Computed values

Within BLYP, ordered Hg0.8Zn0.2Se [R3m] (+0.5% biaxial strain in the (0001) plane) is found to have a cell volume per atom of 30.3 A^3/atom.
Sc5InN6 [C2/m] (+0.5% biaxial strain in the (001) plane) was studied in SevenNet-l3i5 (machine-learned potential), where its total energy per atom referenced to zero strain equals 0.677 meV/atom and its avg. in-plane stress (+ = tension) equals 1.819 GPa.
Ba3CdF8 [Pm-3m] was studied in PBE+D3, where its lowest zone-center optical phonon frequency (negative if imaginary) equals -82.23 1/cm.
Within r²SCAN+rVV10, NaMgF3 [Cmcm] (started as Cmcm) is found to have a relative energy E_rel (reference: Pnma structure) of 26.35 meV/atom.